Relaxed structures from a DFT study of Os on Pt's site at the 1/2⟨110⟩ 60° dislocation in Pt (Fm-3m)

They can include metastable forms and reference structures, such as a clean host or a free molecule. Learned potentials proposed many of the starting structures, and made any amorphous part.

The defect in the dipole's cell (OsPt629), relaxed in PBEsol with the first 423 atoms held:
630
Lattice="42.2779 0 -0.6929 1.1936 27.1104 0.6847 0 0 8.3149" pbc="T T T"
Pt 40.86 10.074 -0.264
Pt 42.398 12.442 -0.335
Pt 39.259 14.587 -0.259
Pt 14.929 1.365 -0.198
Pt 39.349 7.726 -0.17
Pt 36.134 9.88 -0.16
Pt 37.696 12.225 -0.211
Pt 41.211 3.319 -0.053
Pt 37.839 5.403 -0.083
Pt 34.557 14.402 -0.139
Pt 34.724 0.798 -0.013
Pt 39.685 1.034 0.012
Pt 36.293 3.096 -0.031
Pt 32.961 19.008 -0.016
Pt 28.44 18.987 0.079
Pt 30.981 21.285 0.077
Pt 6.497 8.136 0.16
Pt 23.827 19.183 0.162
Pt 19.104 19.406 0.208
Pt 25.807 21.382 0.175
Pt 20.867 21.591 0.25
Pt 27.601 23.53 0.167
Pt 3.283 10.302 0.276
Pt 32.673 23.462 0.268
Pt 22.611 23.738 0.27
Pt 1.832 7.935 0.397
Pt 3.902 3.552 0.641
Pt 0.425 5.613 0.55
Pt 34.325 25.638 0.584
Pt 2.385 1.282 0.67
Pt 5.384 5.79 0.67
Pt 7.409 1.505 0.841
Pt 36.349 21.351 0.757
Pt 37.831 23.591 0.782
Pt 42.799 23.824 0.782
Pt 39.347 25.862 0.753
Pt 41.306 21.53 0.872
Pt 39.896 19.208 1.022
Pt 40.049 12.33 1.115
Pt 41.607 14.702 1.062
Pt 38.444 16.842 1.143
Pt 12.444 1.446 1.191
Pt 9.064 3.68 1.159
Pt 41.734 7.829 1.162
Pt 38.498 9.97 1.181
Pt 35.341 12.139 1.224
Pt 36.91 14.479 1.191
Pt 14.135 3.605 1.255
Pt 40.266 5.507 1.277
Pt 10.762 5.854 1.346
Pt 36.963 7.631 1.253
Pt 13.284 8.148 1.343
Pt 33.757 16.672 1.294
Pt 35.228 19.006 1.259
Pt 37.2 0.908 1.405
Pt 42.171 1.156 1.377
Pt 38.747 3.204 1.353
Pt 8.763 8.133 1.436
Pt 30.706 18.963 1.42
Pt 2.049 26.11 1.411
Pt 7.009 26.345 1.436
Pt 10.299 10.499 1.458
Pt 11.866 12.784 1.473
Pt 13.451 15.044 1.499
Pt 8.742 15.061 1.545
Pt 15.062 17.283 1.539
Pt 10.327 17.362 1.539
Pt 26.149 19.072 1.509
Pt 7.154 19.589 1.536
Pt 28.346 21.308 1.51
Pt 3.893 21.74 1.505
Pt 8.726 21.892 1.52
Pt 30.121 23.47 1.534
Pt 5.439 24.047 1.453
Pt 5.625 10.413 1.583
Pt 7.17 12.741 1.56
Pt 4.032 14.919 1.631
Pt 5.595 17.263 1.58
Pt 21.477 19.298 1.577
Pt 2.381 19.417 1.591
Pt 16.719 19.502 1.596
Pt 11.931 19.631 1.558
Pt 33.658 21.317 1.557
Pt 23.322 21.483 1.603
Pt 13.566 21.857 1.617
Pt 25.098 23.625 1.606
Pt 10.327 24.161 1.561
Pt 4.186 8.041 1.68
Pt 0.937 10.184 1.742
Pt 2.468 12.557 1.679
Pt 0.869 17.07 1.684
Pt 18.426 21.693 1.653
Pt 20.14 23.853 1.695
Pt 15.229 24.049 1.711
Pt 11.971 26.372 1.709
Pt 16.908 26.219 1.792
Pt 2.878 5.714 1.933
Pt 1.406 3.435 2.005
Pt 35.275 23.471 2.022
Pt 4.893 1.414 2.082
Pt 36.84 25.73 2.113
Pt 41.839 25.987 2.124
Pt 6.46 3.672 2.175
Pt 40.326 23.708 2.189
Pt 42.273 19.314 2.337
Pt 38.853 21.428 2.261
Pt 42.398 12.442 2.437
Pt 40.791 16.959 2.449
Pt 9.943 1.492 2.474
Pt 40.859 10.074 2.507
Pt 39.259 14.587 2.513
Pt 37.541 19.102 2.509
Pt 14.929 1.365 2.573
Pt 8.079 5.824 2.644
Pt 39.349 7.726 2.602
Pt 36.134 9.88 2.612
Pt 37.696 12.225 2.561
Pt 34.557 14.402 2.632
Pt 36.102 16.73 2.608
Pt 36.293 3.096 2.741
Pt 41.211 3.319 2.719
Pt 11.615 3.668 2.662
Pt 37.839 5.403 2.688
Pt 13.394 5.828 2.683
Pt 34.724 0.798 2.759
Pt 39.685 1.034 2.783
Pt 11.017 8.177 2.773
Pt 12.629 10.482 2.798
Pt 14.214 12.732 2.826
Pt 32.961 19.008 2.756
Pt 30.98 21.285 2.848
Pt 2.986 23.939 2.84
Pt 4.534 26.236 2.789
Pt 6.497 8.136 2.932
Pt 7.97 10.47 2.898
Pt 9.519 12.784 2.899
Pt 15.803 14.967 2.87
Pt 11.096 15.078 2.904
Pt 17.423 17.193 2.923
Pt 7.96 17.331 2.938
Pt 12.695 17.344 2.923
Pt 28.44 18.987 2.851
Pt 23.827 19.183 2.934
Pt 4.767 19.512 2.939
Pt 9.541 19.634 2.925
Pt 25.807 21.382 2.947
Pt 1.466 21.637 2.916
Pt 6.312 21.83 2.886
Pt 11.142 21.902 2.95
Pt 27.601 23.53 2.939
Pt 7.883 24.131 2.87
Pt 9.486 26.403 2.935
Pt 3.283 10.302 3.048
Pt 4.817 12.664 3.001
Pt 6.387 15.004 2.968
Pt 3.231 17.173 3.01
Pt 19.104 19.406 2.98
Pt 14.325 19.58 2.967
Pt 20.867 21.591 3.021
Pt 15.994 21.783 3.035
Pt 32.672 23.462 3.04
Pt 22.611 23.738 3.042
Pt 12.779 24.121 3.044
Pt 1.679 14.814 3.077
Pt 17.681 23.958 3.103
Pt 1.832 7.935 3.169
Pt 14.443 26.308 3.173
Pt 0.425 5.613 3.322
Pt 2.385 1.282 3.441
Pt 3.902 3.552 3.412
Pt 5.385 5.79 3.442
Pt 34.325 25.638 3.356
Pt 36.348 21.351 3.529
Pt 39.347 25.862 3.524
Pt 7.409 1.505 3.613
Pt 41.306 21.53 3.643
Pt 37.831 23.591 3.554
Pt 42.799 23.824 3.553
Pt 41.607 14.702 3.833
Pt 39.896 19.208 3.794
Pt 9.064 3.68 3.931
Pt 41.734 7.829 3.933
Pt 40.049 12.33 3.886
Pt 38.444 16.842 3.915
Pt 12.444 1.446 3.963
Pt 14.135 3.605 4.027
Pt 40.266 5.507 4.048
Pt 36.963 7.631 4.025
Pt 38.498 9.97 3.953
Pt 35.341 12.139 3.996
Pt 36.91 14.479 3.962
Pt 35.228 19.006 4.031
Pt 42.171 1.156 4.149
Pt 38.747 3.204 4.125
Pt 10.763 5.854 4.118
Pt 13.284 8.148 4.114
Pt 33.757 16.672 4.065
Pt 37.2 0.908 4.177
Pt 8.763 8.133 4.208
Pt 10.299 10.499 4.23
Pt 11.866 12.784 4.245
Pt 30.706 18.963 4.192
Pt 5.439 24.047 4.225
Pt 2.049 26.11 4.182
Pt 7.009 26.345 4.208
Pt 7.17 12.741 4.331
Pt 13.451 15.044 4.271
Pt 8.742 15.061 4.316
Pt 15.062 17.283 4.311
Pt 10.327 17.362 4.311
Pt 26.149 19.072 4.281
Pt 21.477 19.298 4.349
Pt 7.153 19.589 4.308
Pt 11.931 19.631 4.33
Pt 28.345 21.308 4.282
Pt 33.657 21.317 4.329
Pt 3.893 21.74 4.277
Pt 8.726 21.892 4.292
Pt 30.12 23.47 4.306
Pt 10.327 24.161 4.332
Pt 5.625 10.413 4.355
Pt 2.468 12.557 4.45
Pt 4.032 14.919 4.403
Pt 5.595 17.263 4.352
Pt 2.381 19.417 4.362
Pt 16.719 19.502 4.367
Pt 23.322 21.483 4.375
Pt 18.426 21.693 4.425
Pt 13.566 21.857 4.389
Pt 25.097 23.625 4.377
Pt 4.186 8.041 4.452
Pt 0.937 10.184 4.514
Pt 0.869 17.07 4.456
Pt 20.14 23.853 4.467
Pt 15.229 24.049 4.482
Pt 11.971 26.372 4.48
Pt 16.908 26.219 4.564
Pt 2.878 5.714 4.705
Pt 1.406 3.435 4.777
Pt 35.275 23.471 4.794
Pt 4.894 1.414 4.854
Pt 6.46 3.672 4.947
Pt 36.84 25.729 4.884
Pt 41.839 25.987 4.895
Pt 38.853 21.428 5.033
Pt 40.325 23.708 4.96
Pt 42.273 19.314 5.109
Pt 9.943 1.492 5.246
Pt 42.398 12.442 5.208
Pt 40.791 16.959 5.22
Pt 14.929 1.365 5.345
Pt 40.859 10.074 5.279
Pt 37.696 12.225 5.332
Pt 39.259 14.587 5.284
Pt 37.541 19.102 5.281
Pt 11.615 3.668 5.433
Pt 8.079 5.824 5.416
Pt 39.349 7.726 5.373
Pt 36.134 9.88 5.384
Pt 34.557 14.402 5.404
Pt 36.102 16.73 5.38
Pt 34.724 0.798 5.53
Pt 36.293 3.096 5.513
Pt 41.211 3.319 5.491
Pt 37.839 5.403 5.46
Pt 13.394 5.828 5.455
Pt 11.017 8.177 5.545
Pt 32.961 19.008 5.528
Pt 39.685 1.034 5.555
Pt 12.629 10.482 5.569
Pt 14.214 12.732 5.597
Pt 15.803 14.967 5.641
Pt 28.44 18.987 5.622
Pt 30.98 21.285 5.62
Pt 2.986 23.939 5.612
Pt 7.883 24.131 5.642
Pt 4.534 26.236 5.56
Pt 6.497 8.136 5.703
Pt 7.97 10.47 5.67
Pt 9.519 12.784 5.67
Pt 6.387 15.004 5.739
Pt 11.096 15.078 5.675
Pt 17.423 17.193 5.695
Pt 7.96 17.331 5.71
Pt 12.695 17.344 5.695
Pt 23.827 19.183 5.705
Pt 4.767 19.512 5.711
Pt 9.541 19.634 5.697
Pt 14.325 19.58 5.739
Pt 25.806 21.382 5.718
Pt 1.465 21.637 5.688
Pt 6.312 21.83 5.658
Pt 11.142 21.902 5.722
Pt 27.6 23.529 5.711
Pt 9.486 26.403 5.706
Pt 3.283 10.302 5.819
Pt 4.817 12.664 5.772
Pt 1.679 14.814 5.848
Pt 3.231 17.173 5.782
Pt 19.104 19.406 5.751
Pt 20.867 21.591 5.793
Pt 15.994 21.783 5.807
Pt 32.672 23.462 5.812
Pt 22.61 23.738 5.813
Pt 12.779 24.121 5.815
Pt 1.832 7.935 5.94
Pt 17.68 23.958 5.875
Pt 14.443 26.308 5.944
Pt 0.425 5.613 6.093
Pt 34.325 25.638 6.127
Pt 2.385 1.282 6.213
Pt 3.902 3.552 6.184
Pt 5.385 5.79 6.213
Pt 36.348 21.351 6.3
Pt 37.831 23.591 6.326
Pt 42.799 23.824 6.325
Pt 39.347 25.862 6.296
Pt 7.409 1.505 6.384
Pt 41.306 21.53 6.415
Pt 41.607 14.702 6.605
Pt 39.896 19.208 6.565
Pt 12.444 1.446 6.735
Pt 9.064 3.68 6.702
Pt 41.734 7.829 6.705
Pt 38.498 9.97 6.725
Pt 40.049 12.33 6.658
Pt 36.91 14.479 6.734
Pt 38.444 16.842 6.686
Pt 14.135 3.605 6.798
Pt 40.266 5.507 6.82
Pt 36.963 7.631 6.797
Pt 35.341 12.139 6.768
Pt 33.757 16.672 6.837
Pt 35.228 19.006 6.802
Pt 37.2 0.908 6.948
Pt 42.171 1.156 6.921
Pt 38.747 3.204 6.897
Pt 10.762 5.854 6.889
Pt 13.284 8.148 6.886
Pt 8.763 8.133 6.98
Pt 10.299 10.499 7.002
Pt 11.866 12.784 7.017
Pt 13.451 15.044 7.042
Pt 30.706 18.962 6.963
Pt 3.893 21.74 7.048
Pt 5.439 24.047 6.996
Pt 2.049 26.11 6.954
Pt 7.009 26.345 6.979
Pt 5.625 10.413 7.126
Pt 7.17 12.741 7.103
Pt 8.742 15.061 7.088
Pt 5.595 17.263 7.123
Pt 15.062 17.283 7.083
Pt 10.327 17.362 7.083
Pt 26.149 19.072 7.053
Pt 21.477 19.298 7.12
Pt 2.381 19.417 7.134
Pt 16.719 19.502 7.139
Pt 7.153 19.589 7.08
Pt 11.931 19.631 7.101
Pt 28.345 21.308 7.054
Pt 33.657 21.317 7.101
Pt 23.322 21.483 7.147
Pt 8.726 21.892 7.063
Pt 30.12 23.47 7.078
Pt 25.097 23.625 7.149
Pt 10.327 24.161 7.104
Pt 4.186 8.041 7.224
Pt 2.468 12.557 7.222
Pt 4.032 14.919 7.174
Pt 0.869 17.07 7.227
Pt 18.426 21.693 7.196
Pt 13.566 21.857 7.16
Pt 20.14 23.853 7.239
Pt 0.937 10.184 7.286
Pt 15.229 24.049 7.254
Pt 16.908 26.219 7.336
Pt 11.971 26.372 7.252
Pt 1.406 3.435 7.549
Pt 2.878 5.714 7.477
Pt 4.893 1.414 7.625
Pt 35.275 23.471 7.566
Pt 6.46 3.672 7.718
Pt 40.325 23.708 7.732
Pt 36.84 25.729 7.656
Pt 41.839 25.987 7.667
Pt 38.853 21.428 7.804
Pt 42.273 19.314 7.88
Pt 9.943 1.492 8.018
Pt 40.791 16.959 7.992
Pt 37.541 19.102 8.053
Pt 11.615 3.668 8.205
Pt 8.079 5.824 8.187
Pt 13.393 5.828 8.227
Pt 36.102 16.73 8.152
Pt 11.017 8.177 8.317
Pt 12.629 10.482 8.341
Pt 4.533 26.236 8.332
Pt 7.97 10.47 8.442
Pt 14.214 12.732 8.369
Pt 9.519 12.784 8.442
Pt 15.803 14.967 8.413
Pt 11.096 15.078 8.447
Pt 6.312 21.83 8.429
Pt 2.986 23.939 8.384
Pt 7.883 24.131 8.414
Pt 4.817 12.664 8.544
Pt 6.387 15.004 8.511
Pt 17.423 17.193 8.467
Pt 7.96 17.331 8.482
Pt 12.695 17.344 8.467
Pt 4.767 19.512 8.483
Pt 9.541 19.634 8.468
Pt 14.325 19.58 8.511
Pt 1.465 21.637 8.46
Pt 11.142 21.902 8.493
Pt 9.485 26.403 8.478
Pt 1.679 14.814 8.62
Pt 3.231 17.173 8.554
Pt 15.994 21.783 8.578
Pt 17.68 23.958 8.647
Pt 12.779 24.121 8.587
Pt 14.443 26.308 8.716
Pt 24.83 0.918 -0.366
Pt 29.76 0.768 -0.283
Pt 19.886 1.14 -0.293
Pt 26.497 3.101 -0.276
Pt 28.156 5.288 -0.187
Pt 23.298 5.436 -0.23
Pt 31.403 2.981 -0.138
Pt 33.005 5.25 -0.097
Pt 29.789 7.51 -0.133
Pt 25.01 7.639 -0.144
Pt 34.578 7.553 -0.113
Pt 31.401 9.776 -0.117
Pt 26.674 9.864 -0.128
Pt 28.28 12.098 -0.079
Pt 32.986 12.08 -0.123
Pt 29.862 14.355 -0.052
Pt 23.581 12.261 -0.048
Pt 25.167 14.491 0.01
Pt 31.428 16.641 -0.037
Pt 20.491 14.741 0.06
Pt 26.767 16.725 0.053
Pt 22.111 16.964 0.121
Pt 29.292 25.689 0.235
Pt 24.327 25.875 0.279
Pt 19.376 26.112 0.375
Pt 27.289 0.834 1.025
Pt 22.36 1.025 1.049
Pt 17.411 1.26 1.143
Pt 24.055 3.185 1.098
Pt 28.952 3.019 1.153
Pt 19.13 3.397 1.154
Pt 30.59 5.238 1.244
Pt 25.724 5.389 1.19
Pt 20.876 5.549 1.177
Pt 15.932 5.752 1.247
Pt 27.375 7.562 1.243
Pt 22.656 7.732 1.232
Pt 32.246 0.74 1.261
Pt 33.847 3.012 1.325
Pt 35.419 5.312 1.308
Pt 32.186 7.506 1.269
Pt 17.904 7.951 1.26
Pt 29.031 9.791 1.269
Pt 33.767 9.81 1.255
Pt 24.313 9.913 1.277
Pt 19.614 10.173 1.3
Pt 30.63 12.061 1.29
Pt 25.924 12.158 1.321
Pt 32.209 14.356 1.294
Pt 14.958 10.408 1.368
Pt 21.236 12.395 1.356
Pt 16.559 12.637 1.41
Pt 27.514 14.398 1.368
Pt 22.83 14.611 1.421
Pt 29.096 16.654 1.395
Pt 18.15 14.861 1.466
Pt 24.441 16.835 1.476
Pt 19.772 17.084 1.526
Pt 26.806 25.772 1.622
Pt 31.791 25.649 1.724
Pt 21.85 25.994 1.715
Pt 24.827 0.921 2.405
Pt 29.759 0.767 2.489
Pt 19.885 1.138 2.478
Pt 26.503 3.099 2.492
Pt 21.605 3.29 2.502
Pt 31.404 2.98 2.636
Pt 16.641 3.509 2.587
Pt 28.174 5.275 2.582
Pt 23.331 5.47 2.551
Pt 18.417 5.653 2.591
Pt 29.792 7.505 2.637
Os 25.012 7.637 2.602
Pt 20.26 7.84 2.618
Pt 26.651 9.822 2.649
Pt 32.985 12.079 2.648
Pt 33.004 5.251 2.675
Pt 34.575 7.553 2.657
Pt 15.578 8.061 2.684
Pt 31.4 9.776 2.654
Pt 21.946 10.058 2.666
Pt 17.285 10.294 2.717
Pt 28.273 12.081 2.693
Pt 23.578 12.262 2.722
Pt 29.863 14.356 2.719
Pt 31.429 16.644 2.734
Pt 18.898 12.519 2.769
Pt 25.169 14.489 2.781
Pt 20.492 14.74 2.832
Pt 26.767 16.723 2.824
Pt 22.112 16.962 2.891
Pt 29.289 25.692 3.004
Pt 24.327 25.877 3.05
Pt 19.373 26.11 3.146
Pt 27.288 0.833 3.798
Pt 22.359 1.025 3.819
Pt 17.409 1.26 3.915
Pt 28.952 3.017 3.929
Pt 24.054 3.183 3.869
Pt 19.127 3.396 3.922
Pt 25.724 5.383 3.927
Pt 20.873 5.547 3.946
Pt 32.246 0.739 4.033
Pt 30.589 5.237 4.02
Pt 15.931 5.752 4.018
Pt 32.186 7.506 4.042
Pt 27.375 7.556 3.985
Pt 22.653 7.725 3.973
Pt 17.903 7.951 4.032
Pt 29.029 9.789 4.04
Pt 33.767 9.81 4.026
Pt 24.314 9.908 4.021
Pt 33.847 3.012 4.096
Pt 35.419 5.312 4.08
Pt 19.614 10.172 4.076
Pt 14.958 10.408 4.14
Pt 30.63 12.06 4.059
Pt 25.925 12.156 4.091
Pt 21.237 12.393 4.132
Pt 27.513 14.398 4.137
Pt 32.209 14.356 4.065
Pt 16.559 12.637 4.182
Pt 22.83 14.61 4.194
Pt 18.15 14.861 4.238
Pt 29.096 16.654 4.166
Pt 24.441 16.835 4.247
Pt 19.772 17.084 4.297
Pt 26.805 25.772 4.393
Pt 31.791 25.649 4.495
Pt 21.849 25.994 4.487
Pt 24.828 0.918 5.177
Pt 29.76 0.767 5.261
Pt 19.885 1.14 5.25
Pt 26.498 3.098 5.263
Pt 21.589 3.278 5.274
Pt 23.295 5.433 5.327
Pt 25.011 7.63 5.347
Pt 31.401 2.981 5.409
Pt 16.638 3.509 5.359
Pt 33.004 5.25 5.447
Pt 28.157 5.286 5.351
Pt 18.413 5.653 5.362
Pt 29.789 7.508 5.407
Pt 34.579 7.553 5.427
Pt 20.26 7.836 5.388
Pt 31.401 9.775 5.425
Pt 26.672 9.86 5.429
Pt 21.96 10.044 5.434
Pt 32.986 12.08 5.419
Pt 15.574 8.06 5.454
Pt 17.285 10.295 5.489
Pt 28.28 12.096 5.465
Pt 23.581 12.26 5.49
Pt 18.899 12.518 5.542
Pt 29.862 14.355 5.49
Pt 31.428 16.641 5.505
Pt 25.167 14.492 5.552
Pt 20.491 14.74 5.603
Pt 26.767 16.726 5.595
Pt 22.111 16.964 5.662
Pt 29.291 25.689 5.774
Pt 24.326 25.875 5.821
Pt 19.375 26.112 5.918
Pt 27.293 0.822 6.569
Pt 22.359 1.02 6.592
Pt 24.05 3.172 6.641
Pt 17.408 1.259 6.687
Pt 28.944 3.022 6.699
Pt 19.119 3.395 6.696
Pt 25.728 5.36 6.714
Pt 20.859 5.543 6.719
Pt 32.246 0.739 6.805
Pt 30.584 5.243 6.79
Pt 15.93 5.752 6.79
Pt 32.196 7.507 6.813
Pt 27.396 7.564 6.772
Pt 22.631 7.724 6.759
Pt 17.892 7.95 6.804
Pt 29.039 9.797 6.812
Pt 33.768 9.811 6.798
Pt 24.311 9.935 6.808
Pt 19.618 10.167 6.845
Pt 30.634 12.062 6.832
Pt 32.209 14.357 6.836
Pt 33.847 3.011 6.868
Pt 35.418 5.313 6.851
Pt 14.958 10.407 6.911
Pt 25.926 12.173 6.863
Pt 21.242 12.391 6.901
Pt 27.513 14.407 6.91
Pt 29.097 16.656 6.938
Pt 16.558 12.637 6.954
Pt 22.828 14.619 6.965
Pt 18.15 14.862 7.01
Pt 24.441 16.837 7.019
Pt 19.773 17.084 7.069
Pt 26.805 25.77 7.164
Pt 31.79 25.649 7.267
Pt 21.849 25.993 7.258
Pt 21.591 3.279 8.044
Pt 16.639 3.509 8.131
Pt 18.415 5.654 8.136
Pt 20.262 7.838 8.163
Pt 15.574 8.061 8.23
Pt 21.959 10.047 8.21
Pt 17.285 10.295 8.259
Pt 18.899 12.519 8.31

The defect in the perfect supercell (OsPt242), relaxed in PBEsol with the first 39 atoms held:
243
Lattice="21.6026 0 1.3858 12.0015 20.3671 1.3858 0 0 8.3149" pbc="T T T"
Pt 7.201 6.789 1.386
Pt 8.801 9.052 1.386
Pt 8.001 4.526 2.772
Pt 9.601 6.789 2.772
Pt 6.401 9.052 2.772
Pt 11.201 9.052 2.772
Pt 25.603 9.052 2.772
Pt 17.602 11.315 2.772
Pt 22.403 11.315 2.772
Pt 19.202 13.578 2.772
Pt 20.803 15.841 2.772
Pt 7.201 6.789 4.157
Pt 8.801 9.052 4.157
Pt 20.002 11.315 4.157
Pt 21.603 13.578 4.157
Pt 8.001 4.526 5.543
Pt 9.601 6.789 5.543
Pt 6.401 9.052 5.543
Pt 11.201 9.052 5.543
Pt 25.603 9.052 5.543
Pt 17.602 11.315 5.543
Pt 22.403 11.315 5.543
Pt 19.202 13.578 5.543
Pt 20.803 15.841 5.543
Pt 7.201 6.789 6.929
Pt 8.801 9.052 6.929
Pt 20.002 11.315 6.929
Pt 21.603 13.578 6.929
Pt 8.001 4.526 8.315
Pt 9.601 6.789 8.315
Pt 6.401 9.052 8.315
Pt 11.201 9.052 8.315
Pt 25.603 9.052 8.315
Pt 17.602 11.315 8.315
Pt 22.403 11.315 8.315
Pt 19.202 13.578 8.315
Pt 20.803 15.841 8.315
Pt 20.002 11.315 9.701
Pt 21.603 13.578 9.701
Pt 2.39 -0.001 1.382
Pt 7.204 0 1.385
Pt 12.007 0.001 1.386
Pt 16.834 -0.001 1.374
Pt 18.415 2.233 1.37
Pt 4 2.259 1.386
Pt 8.802 2.264 1.386
Pt 13.603 2.263 1.389
Pt 5.601 4.525 1.386
Pt 10.402 4.526 1.387
Pt 15.203 4.526 1.388
Pt 12.002 6.788 1.386
Pt 16.803 6.785 1.386
Pt 13.601 9.052 1.385
Pt 10.401 11.317 1.386
Pt 15.202 11.315 1.385
Pt 12.001 13.582 1.386
Pt 13.602 15.84 1.387
Pt 19.203 0.001 2.746
Pt 4.806 -0.001 2.772
Pt 9.601 0 2.77
Pt 14.414 0 2.77
Pt 1.605 2.264 2.772
Pt 6.402 2.263 2.772
Pt 11.203 2.263 2.773
Pt 16.01 2.258 2.771
Pt 20.811 2.273 2.779
Pt 3.204 4.525 2.772
Pt 12.804 4.525 2.773
Pt 17.606 4.516 2.768
Pt 22.406 4.529 2.772
Pt 4.801 6.789 2.772
Pt 14.402 6.789 2.772
Pt 19.2 6.787 2.771
Pt 24.003 6.789 2.771
Pt 16.001 9.054 2.77
Pt 20.802 9.051 2.771
Pt 8.002 11.316 2.771
Pt 12.802 11.313 2.771
Pt 27.204 11.316 2.771
Pt 9.604 13.581 2.772
Pt 14.401 13.579 2.772
Pt 24.003 13.579 2.771
Pt 28.805 13.581 2.771
Pt 16 15.842 2.773
Pt 25.607 15.843 2.77
Pt 30.406 15.848 2.772
Pt 11.199 15.851 2.77
Pt 12.796 18.109 2.769
Pt 17.603 18.104 2.772
Pt 22.406 18.106 2.772
Pt 27.211 18.108 2.771
Pt 31.994 18.132 2.758
Pt 2.39 0 4.159
Pt 7.202 0 4.159
Pt 11.996 0.001 4.158
Pt 21.595 0.005 4.158
Pt 3.999 2.259 4.158
Pt 8.802 2.263 4.158
Pt 13.607 2.258 4.158
Pt 18.41 2.259 4.157
Pt 5.6 4.525 4.158
Pt 10.402 4.526 4.158
Pt 15.209 4.524 4.158
Pt 20.003 4.532 4.157
Pt 12.002 6.788 4.157
Pt 16.8 6.795 4.157
Pt 21.602 6.792 4.157
Pt 13.602 9.05 4.157
Pt 18.402 9.052 4.157
Pt 23.203 9.052 4.157
Pt 10.402 11.315 4.158
Pt 15.201 11.316 4.157
Pt 24.804 11.316 4.157
Pt 12.004 13.572 4.158
Pt 16.801 13.579 4.157
Pt 26.404 13.578 4.157
Pt 13.596 15.844 4.158
Pt 18.402 15.841 4.157
Pt 23.204 15.842 4.157
Pt 28.001 15.837 4.158
Pt 15.199 18.109 4.157
Pt 20.003 18.104 4.157
Pt 24.805 18.108 4.157
Pt 29.598 18.095 4.166
Pt 4.796 -0.001 5.543
Pt 9.599 0 5.544
Pt 14.413 0 5.548
Pt 1.594 2.26 5.544
Pt 6.399 2.261 5.544
Pt 11.202 2.263 5.543
Pt 16.009 2.258 5.547
Pt 20.809 2.273 5.536
Pt 3.198 4.524 5.545
Pt 12.804 4.525 5.542
Pt 17.606 4.516 5.545
Pt 22.406 4.53 5.543
Pt 4.801 6.788 5.543
Pt 14.403 6.789 5.543
Pt 19.2 6.786 5.543
Pt 24.003 6.789 5.544
Pt 16.001 9.054 5.544
Pt 20.802 9.052 5.543
Pt 8.002 11.316 5.544
Pt 12.802 11.312 5.545
Pt 27.204 11.315 5.543
Pt 9.604 13.581 5.544
Pt 14.401 13.579 5.543
Pt 24.003 13.579 5.543
Pt 28.805 13.576 5.543
Pt 16.001 15.842 5.541
Pt 25.6 15.842 5.543
Pt 30.404 15.836 5.544
Pt 11.198 15.85 5.546
Pt 12.795 18.109 5.545
Pt 17.602 18.105 5.542
Pt 22.403 18.104 5.543
Pt 27.198 18.102 5.543
Pt 31.997 18.109 5.542
Pt 28.811 20.362 5.546
Pt 19.202 -0.001 5.569
Pt 7.201 -0.001 6.929
Pt 12.004 0.001 6.928
Pt 16.835 -0.002 6.947
Pt 21.573 0.001 6.942
Pt 18.414 2.232 6.944
Pt 3.996 2.26 6.929
Pt 8.8 2.263 6.93
Pt 13.6 2.264 6.928
Pt 5.599 4.524 6.929
Pt 10.402 4.525 6.929
Pt 15.202 4.527 6.927
Pt 20.001 4.519 6.929
Pt 12.002 6.788 6.929
Pt 16.803 6.785 6.928
Pt 21.602 6.786 6.93
Pt 13.601 9.052 6.929
Pt 18.402 9.05 6.928
Pt 23.202 9.052 6.929
Pt 10.402 11.317 6.929
Pt 15.202 11.315 6.929
Pt 24.803 11.316 6.929
Pt 12.001 13.581 6.928
Pt 16.802 13.579 6.929
Pt 26.403 13.578 6.929
Pt 13.602 15.84 6.928
Pt 18.402 15.841 6.928
Pt 23.203 15.843 6.929
Pt 28.001 15.838 6.929
Pt 15.202 18.104 6.926
Pt 20.003 18.103 6.929
Pt 24.805 18.108 6.93
Pt 29.596 18.095 6.923
Pt 4.799 -0.002 8.316
Pt 9.603 0.001 8.315
Pt 14.412 0.004 8.315
Pt 20.782 2.235 8.314
Pt 1.595 2.259 8.314
Pt 6.399 2.261 8.315
Pt 11.202 2.263 8.316
Pt 15.994 2.269 8.315
Pt 3.198 4.524 8.314
Pt 12.802 4.527 8.315
Pt 17.603 4.516 8.314
Pt 22.396 4.515 8.315
Pt 4.801 6.788 8.315
Pt 14.403 6.79 8.315
Pt 19.202 6.785 8.314
Pt 24.005 6.79 8.315
Pt 20.802 9.05 8.314
Pt 16.003 9.051 8.314
Pt 8.002 11.317 8.315
Pt 12.801 11.316 8.315
Pt 27.204 11.315 8.315
Pt 9.602 13.582 8.315
Pt 14.401 13.577 8.315
Pt 24.003 13.579 8.315
Pt 28.804 13.581 8.316
Pt 16.002 15.841 8.314
Pt 25.607 15.843 8.316
Pt 30.405 15.849 8.316
Pt 11.201 15.851 8.315
Pt 12.81 18.098 8.315
Pt 17.602 18.105 8.314
Pt 22.405 18.105 8.315
Pt 27.21 18.108 8.315
Pt 31.994 18.132 8.329
Pt 14.392 20.363 8.315
Pt 21.571 0.001 9.685
Pt 20.001 4.519 9.7
Pt 21.603 6.786 9.699
Pt 18.402 9.05 9.7
Pt 23.202 9.052 9.701
Pt 24.802 11.314 9.701
Pt 16.801 13.579 9.701
Pt 26.402 13.576 9.7
Pt 18.402 15.841 9.701
Pt 23.205 15.843 9.701
Pt 28.011 15.851 9.701
Pt 15.204 18.103 9.702
Pt 20.004 18.103 9.7
Pt 24.808 18.107 9.701
Pt 29.624 18.131 9.702
Os 31.206 20.365 9.702
